Calculated properties

tetragonal scandium nitride ScN (I4/mmm), neutral Va_{Sc}, under -3% of biaxial strain in the (001) plane, 32-atom cell, N-rich
functional: PBE+rVV10L
remark: doubtful: it includes the strain energy of another functional's geometry
E_f: 5.18 eV

orthorhombic Ta-Cu-Al compound TaCuAl (Amm2), neutral Cu_{Al} (next to 4 Al, 2 Cu and 6 Ta), 36-atom cell, from the pure elements
functional: MACE-MPA-0 (machine-learned potential)
E_f: 0.56 eV

rhombohedral indium gallium aluminum antimonide InGa2AlSb4 (R3m), neutral In_{i}, 32-atom cell, from the pure elements
functional: GGA-PBEsol
remark: doubtful
E_f: 1.37 eV

WS2, neutral S vacancy in a sheet, 36-atom cell, W-rich
functional: GGA-PBEsol
remark: doubtful: it includes the strain energy of another functional's geometry
E_f: 1.94 eV

monoclinic ordered Hf0.5Zr0.5O2 (Pc), neutral Va_{O} (site 2 of 4), 24-atom cell, from the pure elements
functional: GGA-PBE
E_f: 6.14 eV

cubic lead germanide PbGe (F-43m), neutral H_{i}, 32-atom cell, Ge-rich
functional: LDA
E_f: 0.81 eV

tetragonal barium yttrium copper oxide BaYCu2O5 (P4/mmm), neutral Va_{Cu}, 36-atom cell, from the pure elements
functional: GGA-PBE
remark: doubtful
E_f: 2.18 eV

platinum selenide PtSe2, neutral Se_{Pt} in a sheet, 36-atom cell, Se-rich
functional: PET-OMAD-S (machine-learned potential)
E_f: 0.51 eV

MnPd2Li (Fm-3m), neutral Li vacancy, 32-atom cell, from the pure elements
functional: GGA-PBEsol
E_f: 1.78 eV

orthorhombic HfTiN2Cl2 (Pmm2), neutral Va_{Cl} (next to 2 Ti), 24-atom cell, from the pure elements
functional: GGA-PBEsol
remark: doubtful: it includes the strain energy of another functional's geometry
E_f: 3.37 eV

Sn2GeSiO8 (C2), neutral Si-on-Sn antisite, 24-atom cell, from the pure elements
functional: LAK
remark: doubtful: it includes the strain energy of another functional's geometry
E_f: -4.09 eV

WSe2 (P63/mmc), neutral Se-on-W antisite, under -1.2% of biaxial strain in the (0001) plane, 24-atom cell, W-rich
functional: PBE+D3(BJ)
E_f: 5.93 eV